Compound  Symmetry  Case  Method  Distance from the Ag atom to its nearest neighbour, N (charge -1) [Å]  Displacement of the Ag atom from the lattice site (charge -1) [Å]  Distance from the Ag atom to its nearest neighbour, N (charge -2) [Å]  Displacement of the Ag atom from the lattice site (charge -2) [Å]
monoclinic ordered Sc₀.₁₂₅Al₀.₈₇₅N  Cm  silver on the scandium site, atomically ordered alloy  DD-RSH-CAM  2.15  0.12  2.21  0.17